{"compound": "gaseous LaCl2Br⁻", "system": "doublet, anion of: bromodichlorolanthanum", "method": "ωB97X-D3(BJ)", "harmonic normal-mode frequency no. 1 of 6 counted from the lowest [cm^-1]": 30, "harmonic normal-mode frequency no. 2 of 6 counted from the lowest [cm^-1]": 54, "harmonic normal-mode frequency no. 3 of 6 counted from the lowest [cm^-1]": 66, "harmonic normal-mode frequency no. 4 of 6 counted from the lowest [cm^-1]": 201, "harmonic normal-mode frequency no. 5 of 6 counted from the lowest [cm^-1]": 282, "harmonic normal-mode frequency no. 6 of 6 counted from the lowest [cm^-1]": 291}
{"compound": "free pair of neutral oxygen and iridium atoms", "system": "zero of energy at infinitely separated atoms, lowest electronic state obtained", "method": "scalar-relativistic LDA", "remark": "not checked against measurements; lacks spin-orbit coupling, which matters here", "V(r = 0.8 Å) [eV]": 147.2, "V(r = 0.9 Å) [eV]": 81.30, "V(r = 1 Å) [eV]": 43.53, "V(r = 1.1 Å) [eV]": 21.12, "V(r = 1.2 Å) [eV]": 7.717, "V(r = 1.3 Å) [eV]": -0.091}
{"compound": "the reaction Al(CH3)2ClI* → Al(CH3)2I* + Cl* on Al/Sc-terminated Al3Sc(111)", "method": "harmonic transition-state theory on optB88-vdW//rev-vdW-DF2", "remark": "the same calculation in rev-vdW-DF2 missed its lab check on barriers", "log10 of the forward rate constant in s⁻¹ at 200 °C": 9.0, "log10 of the forward rate constant in s⁻¹ at 300 °C": 9.5, "log10 of the forward rate constant in s⁻¹ at 400 °C": 9.9, "lg(k_rev/s⁻¹) at 300 °C, site-normalised, unit coverages": 8.4}
{"compound": "wurtzite AlN doped with 8.33% Gd on the cation sites", "system": "(0001) epitaxial film, -1% biaxial strain, alloy modeled by one Al44Gd4N48 SQS", "method": "HSE06 on r2SCAN+rVV10 geometries", "remark": "this method missed its lab check; 4f levels left out", "calculated Eg (counting any defect levels) [eV]": 4.9}
{"compound": "baddeleyite (zirconia)", "system": "vacancy–vacancy complex (V_O–V_O), ground-state configuration in each charge state", "method": "r²SCAN", "remark": "not checked against measurements", "relaxation volume (charge state +1, electron reservoir at the VBM) [Å3]": -3.1, "charge-state +1 relaxation volume, Fermi level pinned to the conduction band edge [Å3]": -2.9}
{"compound": "anatase TiO2 with 2 In for Ti and 1 Mo for Ti in 8 formula units", "system": "lowest arrangement found, stress-free, space group P1, the ideal anatase cell's axes a ≤ b", "method": "PBEsol", "remark": "not checked against measurements; the cell is polar, so this may be a frozen ferroelectric's response; includes local shifts around the defects", "polarization estimated from nominal ionic charges [μC/cm2]": 5.0}
{"compound": "amorphous InGaZnO4 (cooled at 3 K/ps)", "system": "O atom (of a hydroxyl; neighbours Ga at 1.90 Å (which has 4 O), Ga at 2.03 Å (5 O); H at 0.978 Å; 0.98 Å from the defect) at interstitial H (charge +1; as a hydroxyl; nearest metals Ga at 2.3 Å, Ga at 2.4 Å, In at 2.6 Å, Ga at 3.0 Å and Ga at 3.0 Å)", "method": "r²SCAN", "remark": "such values missed their lab check; a learned potential made the glass", "oxygen-17 quadrupolar coupling C_Q [MHz]": 5.44, "EFG asymmetry parameter η": 0.71}
{"compound": "SiH2Cl2 adsorbed on the Si-terminated NiSi2(111) surface", "method": "detailed balance with unit sticking on optB88-vdW//rev-vdW-DF2", "remark": "the same calculation in rev-vdW-DF2 missed its lab check on binding energies", "log10 of the rate constant for desorption in s⁻¹ at 200 °C": 11.5, "log10 of the rate constant for desorption in s⁻¹ at 300 °C": 12.1, "log10 of the rate constant for desorption in s⁻¹ at 400 °C": 12.5}
{"compound": "Si (Fd-3m) with Bi on 1.56% of the Si sites (7.7×10²⁰ cm⁻³)", "system": "periodic array of neutral dopants, at the undoped r2SCAN lattice, no spin-orbit coupling", "method": "r²SCAN", "remark": "not checked against measurements", "penetration of the Fermi level into the rigid conduction band of the undoped host filled with as many electrons [eV]": 0.237, "density of states at EF with the host bands unperturbed and EF shifted to give the same electron concentration [per eV per cm³]": 6e+21}
{"compound": "Ni(tmeda) adsorbed on Ni-terminated δ-Ni2Si(100) (axes b < a < c)", "system": "tmeda: tetramethylethylenediamine", "method": "optB88-vdW//rev-vdW-DF2", "remark": "the same calculation in rev-vdW-DF2 missed its lab check", "formation energy ΔEf with respect to solid nickel and gaseous CH4, NH3 and H2 [eV]": 3.12}
{"compound": "4H-SiC(0001), with one H on each top Si atom, after adsorbing 2.0 O per nm²", "system": "removal of one surface atom as CO2(g), cell area 0.98 nm²", "method": "r2SCAN+rVV10", "remark": "not checked against measurements; a rebuilt layer, which a real surface needn't reach; an upper bound; on the hexagonally stacked one of this polytype's two terraces", "E_rem, lowest value among the sites found, any ligands sourced from the surface [eV]": 7.54}
{"compound": "CH3N(a) → CH3(a) + N(a) on the Si-terminated (110) face of Mo3Si", "method": "optB88-vdW//rev-vdW-DF2", "remark": "the same calculation in rev-vdW-DF2 missed its lab check", "activation energy from the adsorbed reactant [eV]": 1.80}
{"compound": "H-transfer step from adsorbed CHCHC to the Rh(111) surface, CHCHC* → CCHC* + H*", "method": "rev-vdW-DF2", "remark": "not checked against measurements", "energy of reaction with all species adsorbed separately [eV]": 0.23}
{"compound": "crystalline germanium (Fd-3m) with 3.4×10²⁰ cm⁻³ of indium impurities occupying 0.781% of the lattice sites", "system": "neutral dopants arranged periodically, fixed undoped r2SCAN cell, without spin-orbit interaction, Ec evaluated at L", "method": "TASK on r2SCAN geometries", "remark": "the same calculation in HSE06 missed its lab check", "shift of the absorption edge to higher energy in the dopant-free host with the same number of holes in jellium [eV]": 0.454, "m*h,opt of the undoped host at matched carrier density with jellium compensation [m_0]": 0.250, "ħω_p (unscreened, undoped host with jellium background, equal hole density) [eV]": 1.37}
{"compound": "HfN", "space_group": "Fm-3m", "system": "interstitial F, most stable site, F next to 4 Hf and 4 N, F taken from F2 gas", "method": "r²SCAN", "remark": "not checked against measurements", "heat of solution without zero-point correction [eV]": 0.04, "E_sol (with ZPE) [eV]": 0.11}
{"compound": "Si0.5Ge0.5(100)-(2×1) with one Cl on each dimer atom, after exchanging 3.3 Cl per nm² for F", "system": "reaction Cl(surface) + HF(g) → F(surface) + HCl(g), cell area 1.23 nm²", "method": "RPA@PBEsol//r2SCAN+rVV10", "remark": "r2SCAN+rVV10 missed its lab check on metals; one random arrangement of the alloy", "average reaction energy from zero to this coverage [eV]": -0.14}
{"compound": "zinc blende Al0.75Sc0.25N with Si on 12.5% of the cation sites and compensating vacancies on 4.17% of the cation sites", "system": "stress-free, one quasi-random Al28Sc12Si6N48 cell", "method": "r2SCAN+rVV10", "volume/cation [Å3]": 22.32}
{"compound": "gas-phase dissociative electron attachment e⁻ + GaH2(OEt) → GaH2⁻ + OEt", "method": "CCSD(T)//ωB97X-D3(BJ)", "remark": "not checked against measurements; a structure keeps a stray imaginary mode", "thermodynamic threshold energy at 0 K [eV]": 2.94}
{"compound": "pre-reaction complex of the gas-phase ligand exchange In(CH3)3 + AlH(CH3)2 → InH(CH3)2 + Al(CH3)3", "system": "spin multiplicity 1", "method": "PW6B95-D3(BJ)//ωB97X-D3(BJ)", "remark": "not checked against measurements", "enthalpy change from the free reactants at 298 K [kJ/mol]": -60.6}
{"compound": "Mo (110), bare", "system": "iodoethane adsorbed, supercell area of 1.12 nm²", "method": "transition-state theory on optB88-vdW//r2SCAN+rVV10", "remark": "not checked against measurements", "Arrhenius activation energy of molecular desorption at 250 °C [eV]": 1.32, "log10 k_des (k_des in s⁻¹) for desorption of the intact molecule at 150 °C": 0.5, "log10 k_des (k_des in s⁻¹) for desorption of the intact molecule at 250 °C": 3.5, "log10 k_des (k_des in s⁻¹) for desorption of the intact molecule at 350 °C": 5.5, "log10 k_des (k_des in s⁻¹) for desorption of the intact molecule at 450 °C": 7.0}
{"compound": "near-interfacial V_O defect with one H atom added, a-Al2O3 on a-InGaZn4O7", "system": "0.4 angstroms inside the Al2O3 (amorphous) from interface 2", "method": "TASK", "remark": "one site in one model; the passivant doesn't stay bonded at the defect; a nearby site is lower; a lower state of another sort isn't counted; includes a wider rearrangement of the stack; an unsure charge correction; the same calculation in HSE06 missed its lab check", "trap energy ET − EV for the +3/+1 transition, with respect to the a-InGaZn4O7 valence band [eV]": 2.19}
{"compound": "otherwise H-covered Ge(001)-2×1", "system": "reaction Cl* + H* → HCl(g) (recombinative desorption) with one atom from each of two neighbouring top atoms that aren't dimerised (GeH-Cl and SnH-H), 2.56 nm² cell", "method": "RPBE//r2SCAN+rVV10", "remark": "not checked against measurements", "reaction energy to the separated products [eV]": -0.15, "ΔE_rxn (adsorbed products, before desorption) [eV]": -0.09, "energy needed to release the adsorbed product into the gas phase [eV]": -0.05}
{"compound": "Cl at the Σ9 (114)[1-10] symmetric tilt grain boundary in fcc Cu", "system": "substituting for Cu 1.0 Å from the boundary plane, one solute atom per 1.08 nm²", "method": "r²SCAN", "remark": "this method missed its lab check", "solute segregation energy, referenced to a substitutional site in bulk Cu (negative values favour segregation) [eV]": -0.46}
{"compound": "C15 Al2Ca", "space_group": "Fd-3m", "system": "r2SCAN structure", "method": "r2SCAN + Boltzmann transport with a constant relaxation time", "remark": "this method missed its lab check on Hall coefficients for a constant mean free path", "ordinary low-field Hall coefficient RH at 295 K (negative for electrons) [×10⁻¹⁰ m³/C]": 1.95}